DFT results

Calculations on CdO (P63/m) with PBEsol yield a lowest optical phonon at the zone centre (negative if imaginary) of 40.73 cm⁻¹.
With r2SCAN, we obtain for In₅As₄Sb (R3m) (uniaxially strained by +0.75% along [11-20]) a lowest optical phonon at the zone centre (negative if imaginary) of 28.61 cm⁻¹.
Calculations on Au₂TlNaTe₂ (P-3m1) with PBEsol yield a lowest optical phonon at the zone centre (negative if imaginary) of 10.28 cm⁻¹.
Calculations on TlHCl (I4/mmm) with r2SCAN (remark: doubtful: two programs disagree under PBEsol) yield a lowest optical phonon at the zone centre (negative if imaginary) of 26.13 cm⁻¹ and a birefringence (extraordinary less ordinary index) of -0.206.
With r2SCAN, we obtain for PdTi₂Sb₃ (P-4m2) a lowest optical phonon at the zone centre (negative if imaginary) of 60.73 cm⁻¹.
With PBEsol, we obtain for Sr₂ZnSbBi (Pmmn) a lowest optical phonon at the zone centre (negative if imaginary) of 36.53 cm⁻¹.
Calculations on Ti₂Hf₂C (P-3m1) with PBEsol yield a lowest optical phonon at the zone centre (negative if imaginary) of 79.12 cm⁻¹.
With PET-OMat-S (machine-learned potential), we obtain for GaCuBaSi₂ (I-4m2) a lowest optical phonon at the zone centre (negative if imaginary) of 52.20 cm⁻¹.
Calculations on Ru₄Sr₂Ge₂AsP (Amm2) with HSE06 yield a lowest optical phonon at the zone centre (negative if imaginary) of 112.3 cm⁻¹.
With HSE06, we obtain for ZnMgTe₂ (I-42d) (biaxial ε∥ = +1%, (110) plane) a lowest optical phonon at the zone centre (negative if imaginary) of 58.33 cm⁻¹.
Calculations on Zn₂Cu₄Y (I4/mmm) with PET-OMat-S (machine-learned potential) yield a lowest optical phonon at the zone centre (negative if imaginary) of 97.83 cm⁻¹.
With PBEsol, we obtain for Al₃InSb₄ (P3m1) (biaxial ε∥ = +2%, (11-20) plane) a lowest optical phonon at the zone centre (negative if imaginary) of 32.38 cm⁻¹.
With PBEsol, we obtain for MgSiN₂ (I-42d) (P = 15 GPa) a lowest optical phonon at the zone centre (negative if imaginary) of 300.0 cm⁻¹, a mean electronic relative permittivity of 4.442, a long-wavelength refractive index (mean over directions) of 2.108 and a birefringence (extraordinary less ordinary index) of 0.086.
Calculations on ZrTiSe2Te2 (P3m1) (+0.5% uniaxial strain along [11-20]) with rVV10 yield a lowest optical phonon at the zone centre (negative if imaginary) of 23.96 cm⁻¹.
Calculations on GaMo₂C MAX phase with PBEsol yield a lowest optical phonon at the zone centre (negative if imaginary) of 80.83 cm⁻¹.
Calculations on Pb₂Cu₂ScCa (P-3m1) (biaxial ε∥ = +1%, (0001) plane) with HSE06 yield a lowest optical phonon at the zone centre (negative if imaginary) of 55.71 cm⁻¹.
With r2SCAN, we obtain for Al3PAs2 (P3m1) a lowest optical phonon at the zone centre (negative if imaginary) of 49.57 cm⁻¹.
Calculations on half-Heusler ZnLiN with PBEsol+D3 yield a lowest optical phonon at the zone centre (negative if imaginary) of 368.7 cm⁻¹.
With HISS+SOC, we obtain for In2Sb (P63/mmc) a lowest optical phonon at the zone centre (negative if imaginary) of -29.76 cm⁻¹.
Calculations on PtRhTa (P6₃/mmc) with PET-OMat-S (machine-learned potential) yield a lowest optical phonon at the zone centre (negative if imaginary) of 51.21 cm⁻¹.
Calculations on GaCuRhCa₂ (Imm2) (P = 2 GPa) with PET-OMat-S (machine-learned potential) yield a lowest optical phonon at the zone centre (negative if imaginary) of 99.05 cm⁻¹.
Calculations on AuGa (Pnma) with HSE06 (remark: doubtful: it relaxed to a cell whose proportions differ from the given one's by over 8%) yield a lowest optical phonon at the zone centre (negative if imaginary) of 33.76 cm⁻¹.
With rev-vdW-DF2, we obtain for NbTe2Br2 (P-1) a lowest optical phonon at the zone centre (negative if imaginary) of 57.07 cm⁻¹.
With r2SCAN, we obtain for MnMgC₂O₆ (R-3) (biaxial ε∥ = -1%, (10-10) plane) a lowest optical phonon at the zone centre (negative if imaginary) of 176.9 cm⁻¹.
With PET-MAD-S 1.6+D3(BJ) (machine-learned potential), we obtain for TiAgCuFr₂S₄ (C222) a lowest optical phonon at the zone centre (negative if imaginary) of 23.76 cm⁻¹.
With rigid-ion Morse (force field), we obtain for BaNiO2 (Cmcm) (+2.4% shear strain between [001] and [010]) (remark: doubtful: it relaxed to a cell whose proportions differ from the given one's by over 8%) a lowest optical phonon at the zone centre (negative if imaginary) of 52.66 cm⁻¹.
Calculations on GeS2 (P3121) (-0.75% biaxial strain in the (0001) plane) with HSE06 yield a lowest optical phonon at the zone centre (negative if imaginary) of 56.51 cm⁻¹.
With PBEsol, we obtain for Zn₃Ni₂Sr (P6/mmm) a lowest optical phonon at the zone centre (negative if imaginary) of 96.94 cm⁻¹, a resistivity from phonons at 300 K (in the basal plane) of 19.35 μΩ cm, a resistivity from phonons at 300 K (along c) of 8.562 μΩ cm, an electron-phonon coupling constant λ of 0.348 and an electrons' mean free path at 300 K of 8.001 nm.
With PBEsol, we obtain for ZnAgZr (P-6m2) a lowest optical phonon at the zone centre (negative if imaginary) of 83.35 cm⁻¹.
Calculations on SnZnCu₂S₂Te₂ (Fmm2) (P = 8 GPa) with PBEsol yield a lowest optical phonon at the zone centre (negative if imaginary) of 22.40 cm⁻¹.
Calculations on AgCd2InS4 (I-42m) (-3% biaxial strain in the (001) plane) with PET-OMat-S (machine-learned potential) yield a lowest optical phonon at the zone centre (negative if imaginary) of 38.94 cm⁻¹.
With HSE03+SOC, we obtain for SrPdSb (P63/mmc) a lowest optical phonon at the zone centre (negative if imaginary) of 51.45 cm⁻¹.